| formula | case | theory | remark | result |
|---|---|---|---|---|
| polar Pca2₁ ZrO2 with cation-site fractions of 12.5% La and 12.5% Ta | stress-free, one quasi-random Zr24La4Ta4O64 cell, single domain, axis 1 the long one and 3 along the polarization as counted from fluorite | r2SCAN+rVV10 | not checked against measurements; the polar phase is strongly distorted | elastic stiffness C11 205 GPa; elastic stiffness C22 343 GPa; elastic stiffness C33 325 GPa; elastic stiffness C23 127 GPa; elastic stiffness C13 66 GPa; elastic stiffness C12 91 GPa |
| Mg/Si co-substituted wurtzite GaN with cation-site fractions of 25% Mg and 25% Si | stress-free, one quasi-random Ga24Mg12Si12N48 cell, single domain | r2SCAN+rVV10 | not checked against measurements | elastic stiffness C11 335 GPa; elastic stiffness C12 128 GPa; elastic stiffness C13 100 GPa; elastic stiffness C33 348 GPa; elastic stiffness C44 96 GPa |
| Sr/Hf co-substituted wurtzite AlN with cation-site fractions of 25% Sr and 25% Hf | stress-free, one quasi-random Al24Sr12Hf12N48 cell, single domain | DFT (LDA) | not checked against measurements | elastic stiffness C11 209 GPa; elastic stiffness C12 116 GPa; elastic stiffness C13 108 GPa; elastic stiffness C33 142 GPa; elastic stiffness C44 64 GPa |
| wurtzite-phase GaN in which 4.17% vacancies on the cation sublattice are compensated by 4.17% vacancies on the nitrogen sublattice | stress-free, Ga46N46 cell, single domain | r2SCAN+rVV10 | - | elastic stiffness C11 312 GPa; elastic stiffness C12 118 GPa; elastic stiffness C13 84 GPa; elastic stiffness C33 330 GPa; elastic stiffness C44 77 GPa |
| Ca/Ti co-substituted wurtzite GaN with cation-site fractions of 16.7% Ca and 16.7% Ti | (0001) film at +2% biaxial strain, one quasi-random Ga32Ca8Ti8N48 cell, single domain | DFT (r2SCAN) | not checked against measurements | elastic stiffness C11 238 GPa; elastic stiffness C12 106 GPa; elastic stiffness C13 97 GPa; elastic stiffness C33 212 GPa; elastic stiffness C44 76 GPa |
| wurtzite AlN doped with Sc (41.7% of all cation sites), with the dopants filling adjacent c-planes in sequence | stress-free, Al28Sc20N48 cell, single domain | DFT (r2SCAN) | - | elastic stiffness C11 295 GPa; elastic stiffness C12 123 GPa; elastic stiffness C13 128 GPa; elastic stiffness C33 242 GPa; elastic stiffness C44 73 GPa |
| ZrO2 in the polar orthorhombic Pca2₁ phase with La on 12.5% of the cation sublattice, layered by filling adjacent cation planes ⊥ b in turn, and charge-compensating vacancies on 3.12% of O sites | stress-free, Zr28La4O62 cell, single domain, axis 1 the long one and 3 along the polarization as counted from fluorite | DFT (PBEsol) | not checked against measurements; linear only in small strains | elastic stiffness C11 294 GPa; elastic stiffness C22 336 GPa; elastic stiffness C33 340 GPa; elastic stiffness C23 125 GPa; elastic stiffness C13 105 GPa; elastic stiffness C12 127 GPa |
| wurtzite GaN with Ca on 25% of the cation sites and Hf on 25% of the cation sites | stress-free, one quasi-random Ga24Ca12Hf12N48 cell, single domain | DFT (PBEsol) | not checked against measurements | elastic stiffness C11 207 GPa; elastic stiffness C12 120 GPa; elastic stiffness C13 107 GPa; elastic stiffness C33 153 GPa; elastic stiffness C44 60 GPa |
| Er-doped polar orthorhombic ZrO2 (Pca2₁) with Er on 6.25% of cation sites and charge-compensating vacancies on 1.56% of O sites | (001) film at 0% biaxial strain, one quasi-random Zr30Er2O63 cell, single domain, axis 1 the long one and 3 along the polarization as counted from fluorite | DFT (PBEsol) | not checked against measurements | elastic stiffness C11 348 GPa; elastic stiffness C22 363 GPa; elastic stiffness C33 359 GPa; elastic stiffness C23 125 GPa; elastic stiffness C13 114 GPa; elastic stiffness C12 144 GPa |
| La-doped polar orthorhombic HfO2 (Pca2₁) with La on 6.25% of cation sites and charge-compensating vacancies on 1.56% of O sites | (001) film at -1% biaxial strain, one quasi-random Hf30La2O63 cell, single domain, axis 1 the long one and 3 along the polarization as counted from fluorite | DFT (PBEsol) | not checked against measurements | elastic stiffness C11 387 GPa; elastic stiffness C22 366 GPa; elastic stiffness C33 379 GPa; elastic stiffness C23 133 GPa; elastic stiffness C13 126 GPa; elastic stiffness C12 160 GPa |
| polar orthorhombic (Pca21) ZrO2 with Si on 6.25% of the cation sites, with the dopants filling adjacent cation planes in turn, normal to the polar phase's b axis | stress-free, Zr30Si2O64 cell, single domain, axis 1 the long one and 3 along the polarization as counted from fluorite | r2SCAN+rVV10 | not checked against measurements | elastic stiffness C11 316 GPa; elastic stiffness C22 372 GPa; elastic stiffness C33 368 GPa; elastic stiffness C23 134 GPa; elastic stiffness C13 104 GPa; elastic stiffness C12 132 GPa |
| polar orthorhombic (Pca21) ZrO2 with Mg on 3.12% of the cation sites and compensating vacancies on 1.56% of the O sites | (111) film at -1% biaxial strain, one quasi-random Zr31MgO63 cell, single domain, axis 1 the long one and 3 along the polarization as counted from fluorite | DFT (PBEsol) | not checked against measurements | elastic stiffness C11 370 GPa; elastic stiffness C22 370 GPa; elastic stiffness C33 363 GPa; elastic stiffness C23 128 GPa; elastic stiffness C13 119 GPa; elastic stiffness C12 151 GPa |